- α-Al$_{2}$O$_{3}$ (space group No. 167), nitrogen incorporated on the oxygen sublattice neighboring an oxygen-site vacancy ($\mathrm{N_{O}}$–$\mathrm{V_{O}}$), net spin moment: 1 μB for charge +2, 0 μB for charge +1, metastable defect configuration for charge +1: DFT-r2SCAN (remark: such values missed their lab check) emission width at 0 K (electron capture at charge +2) 0.78 eV
- monoclinic HfO$_{2}$, tin incorporated on the hafnium sublattice neighboring a hydrogen interstitial ($\mathrm{Sn_{Hf}}$–$\mathrm{H_{i}}$), net spin moment: 0 μB for charge -1, 1 μB for charge -2, metastable defect configuration for charge -2: DFT-HSE06 (remark: one charge is never the lowest (negative U); the pair isn't bound at some charges; the host also self-traps holes; such values missed their lab check) emission width at 0 K (hole capture at charge -2) 0.61 eV
- w-AlN, zinc incorporated on the aluminum sublattice neighboring an aluminum-site vacancy ($\mathrm{Zn_{Al}}$–$\mathrm{V_{Al}}$), μ$_{tot}$(q = 0) = 2 μB, μ$_{tot}$(q = -1) = 3 μB: DD-r²SCAN (remark: the spin is unsure; may be a broken-symmetry spin state; such values missed their lab check) emission width at 0 K (hole capture at charge -1) 0.55 eV